Simulation summary

compound	symmetry	case	functional	result
NaLiS2	P-3m1	-	PBEsol	density 2.054 g/cm³; mean distance to the nearest neighbour 2.447 Å; lattice constant a 4.222 Å; lattice constant c 19.69 Å
In2SeS	-	2D sheet	LDA	formation energy -0.5 eV per atom
rhombohedral Li2VNbO6	R3	lattice parameters set to Li2TaNbO6 values	HSEsol	theoretical band gap 3.9 eV
tetragonal Pd5GaAs	P4/mmm	+1% uniaxial strain parallel to [110]	PBE	theoretical band gap 0.0 eV
Pb2SnCd2S5	R3m	-	PBEsol	formation energy -0.5 eV per atom
hexagonal K6MnTe4	P63mc	non-spin-polarized	PBEsol	energy relative to the ferromagnetic start 2670 meV per Mn atom
trigonal Al6SbAs5	P3m1	-	LDA	lowest optical phonon at the zone centre (negative if imaginary) 39.25 cm⁻¹
cubic tungstic oxide	Pm-3m	-	PET-OMat-S (machine-learned potential)	energy relative to the Pbca structure 0.000 meV/atom